Simulation summary

According to PET-OMat-S+D3(BJ) (machine-learned potential), orthorhombic C2H6Br5SeTa [Cmc21, no. 36] has an incompressibility of 10 GPa.